Simulation summary

Formula & Symmetry & Case & Theory & Calculated band gap [eV] & experiment \\
\hline
MgZnO2 & P4/mmm & +0.75% biaxial strain in the (001) plane & GW (G₀W₀@PBE) & 3.2 & Mg0.5Zn0.5O (alloy): band gap = 4.5 eV (film) \\